First-principles data

AlHg<sub>2</sub>Cu<sub>5</sub> (I4/mmm, No. 139) | r²SCAN+SOC | formation energy 0.0 eV per atom